DFT results

The 121Sb Mössbauer spectrum of TaV4Sb4 [I4/m] was studied in r2SCAN, where its Sb isomer shift relative to InSb equals 0.33 mm/s.

Within r²SCAN+U, MgMnP2O7 [P21/c] is found to have a magnitude of e²qQ/h at the Mn site of 25.6 MHz and a highest ν_NQR(Mn) of 7.02 MHz.